Within DSH, a neutral H monovacancy (V<sub>H</sub>) (site 1 of 3) in YLiB<sub>4</sub>H<sub>16</sub> [P-42m] (periodic cell with 44 atoms) (remark: doubtful) is found to have a calculated widest gap near the Fermi level of 4.351 eV.
Bi<sub>2</sub>Sr<sub>4</sub>Rb<sub>2</sub>O<sub>9</sub>F [P1] (closely spaced dopants) was studied in HSE, where its calculated widest gap near the Fermi level equals 1.902 eV and its calculated gap between filled and empty levels equals 1.902 eV.
Within HSE, neutral H in an interstitial position (H<sub>i</sub>) in ScKSe<sub>2</sub> [R-3m] (periodic cell with 28 atoms) is found to have a calculated widest gap near the Fermi level of 2.182 eV and a calculated gap between filled and empty levels of 0.000 eV.
Substitutional F on the Cl site (F<sub>Cl</sub>) in AuRb<sub>4</sub>I<sub>2</sub>Cl [P2/m] (1 in every 4 substituted) was studied in r2SCAN+D3(BJ)-ATM, where its calculated widest gap near the Fermi level equals 3.711 eV and its calculated gap between filled and empty levels equals 3.711 eV.
A neutral Al monovacancy (V<sub>Al</sub>) (site 1 of 3) in Al<sub>3</sub>Ga<sub>2</sub>P<sub>4</sub>As [Imm2] (periodic cell with 30 atoms) was studied in HSE, where its calculated widest gap near the Fermi level equals 1.408 eV and its calculated gap between filled and empty levels equals 0.000 eV.
Measurements on undoped LuVO4 (I41/amd) find a band gap of 3.8 eV (single crystal). Within DSH, substitutional Re on the Lu site (Re<sub>Lu</sub>) in lutetium orthovanadate [C2/c] (1 in every 4 substituted) is found to have a calculated widest gap near the Fermi level of 3.217 eV, a calculated gap between filled and empty levels of 3.217 eV, a net spin moment of the cell of 4 μB and a largest spin moment on one atom of 1.815 μB.
Within r²SCAN, a neutral Cl vacancy in Ag2PbMnCl6 [R-3] (30-atom cell) is found to have a calculated widest gap near the Fermi level of 1.083 eV and a calculated gap between filled and empty levels of 0.572 eV.
Cl substituting for O in Fr2NiO2 [I4/mmm] (1 in 10) was studied in sX-LDA (remark: doubtful), where its calculated widest gap near the Fermi level equals 1.865 eV.
Within LDA, HgCd<sub>2</sub>Mg<sub>3</sub>Te<sub>6</sub> [Cm] is found to have a calculated widest gap near the Fermi level of 0.825 eV and a calculated gap between filled and empty levels of 0.825 eV.
Within vdW-DF2, substitutional In on the Pb site (In<sub>Pb</sub>) (site 3 of 3) in CdPb<sub>3</sub>S<sub>2</sub>Te<sub>2</sub> [Pm] (8.33% In substitution) is found to have a calculated widest gap near the Fermi level of 0.601 eV and a calculated gap between filled and empty levels of 0.000 eV.
Neutral Na on the K site (Na<sub>K</sub>) in CoNaK<sub>2</sub>N<sub>6</sub>O<sub>12</sub> [Fm-3] (periodic cell with 44 atoms) was studied in vdW-DF3-opt2, where its calculated widest gap near the Fermi level equals 2.517 eV and its calculated gap between filled and empty levels equals 2.517 eV.
Measurements on undoped WO3 (P21/c) find a band gap of 2.7 eV (indirect). Substitutional F on the O site (F<sub>O</sub>) (next to 1 W) in tungsten(VI) oxide [P6<sub>3</sub>/mcm] (1 in every 18 substituted) was studied in HSE, where its calculated widest gap near the Fermi level equals 1.927 eV and its calculated gap between filled and empty levels equals 0.000 eV.